Calculated properties

Task: estimate the r²SCAN+rVV10 result for Tl(0001)/Li₂SiO₃(100).
Answer: interface distance d_int 2.88 angstrom

Task: estimate the r²SCAN+rVV10 result for Ir(111)/Nb₂O₅(110).
Answer: interface distance d_int 2.12 angstrom

Q: What does r²SCAN+rVV10 give for Re(0001)/Ca-terminated CaSnO₃(010)?
A: The interface distance d_int is 2.38 angstrom.

Q: What does r²SCAN+rVV10 give for CuAu(101)/AlN(112̄0)?
A: The interface distance d_int is 2.11 angstrom.